Simulation summary

compound  space group  case  theory  remark  result
GaP  F-43m  Si on Ga's site at the intrinsic stacking fault on (111), charge +1  r²SCAN (VASP)  -  Bader charge on Si at the site closest to the fault plane 1.9 e; closest silicon–phosphorus contact at the position nearest the plane of the fault 2.284 Å; off-center displacement of Si at the site closest to the fault plane 0.01 Å; Bader charge of Si far from the fault 1.9 e; minimum Si–P distance far from the fault plane 2.284 Å; off-site shift Δr(Si) at a site remote from the fault 0.00 Å
interstitial H near the interfaces of the Hf$_{0.5}$Zr$_{0.5}$O$_2$/SiO$_2$ stack on Si(001)  -  0.3 Å into the amorphous SiO2 from interface 4, the lower (001) face of Si against SiO2, bonded to 1 O at charge +1, bonded to 1 Si at charge -1  TASK  one site in one model; its depth differs with its charge; the same calculation in HSE06 missed its lab check  +1/-1 CTL with respect to the VBM of Si 0.17 eV
amorphous InGaZnO4 of low density (5.53 g/cm³)  -  Ga atom (bonded to 4 O; to 5 O without the defect; 2.54 Å from the defect) at an O vacancy (charge 0; the missing O was bonded to 1 In, 2 Ga and 1 Zn; nearest metals Ga at 1.7 Å, Zn at 1.8 Å, In at 2.4 Å, Ga at 2.5 Å and Ga at 3.4 Å)  HSE06 on r²SCAN geometries  such values missed their lab check; a learned potential made the glass  nuclear quadrupole coupling constant C_Q of ⁷¹Ga 4.3 MHz
the gas-phase dissociative ionization e⁻ + MgH(iPr) → Mg(iPr) + H⁺ + 2 e⁻  -  -  B2GP-PLYP-D3(BJ)//ωB97X-D3(BJ)  not checked against measurements  thermodynamic energy threshold E$_{thr}$ at 0 K 16.35 eV
polar orthorhombic (Pca2_1) Hf$_{0.5}$Zr$_{0.5}$O$_2$, Al on 6.25% of cation sites, Ge on 3.12% of cation sites, compensating O vacancies on 1.56% of O sites  -  zero stress, single Zr$_{15}$Hf$_{14}$Al$_2$GeO$_{63}$ SQS, homogeneous polarization switching via Pbcm, O ions crossing the cation planes  LDA  not checked against measurements  polarization switching barrier 152.6 meV per formula unit; ΔE between final and initial polarization states, E$_{final}$ − E$_{initial}$, with dopants kept on their original sites 15.2 meV per formula unit; c-axis spontaneous polarization, half the polarization change on switching 76.9 μC/cm2
hydroxylated monoclinic HfO$_2$(001) surface bearing 7.6 bridging OH/nm², after 0.9 OH/nm² were substituted by Cl  -  reaction OH(surface) + 1/2 Cl2(g) → Cl(surface) + 1/2 O2(g) + 1/2 H2(g), surface area of 1.05 nm² per cell  RPBE//r²SCAN+rVV10  not checked against measurements  average ΔE of reaction over the coverage range from zero to the present coverage 1.57 eV
the gas-phase ion-pair formation e⁻ + GaCl2(OiPr) → GaCl(OiPr)⁺ + Cl⁻ + e⁻  -  -  ωB97M-V//ωB97X-D3(BJ)  not checked against measurements  thermodynamic energy threshold E$_{thr}$ at 0 K 8.06 eV
wurtzite GaN  P6$_3$mc  Ge$_{N}$, charge -1, atom: Ga with 3 N at 1.96 Å and 1 Ge at 2.21 Å, 2.2 Å from the defect  PBEsol ΔSCF on r²SCAN geometries  such values missed their lab check, which had only other elements  Ga 2p BE shift vs. pristine crystal -0.91 eV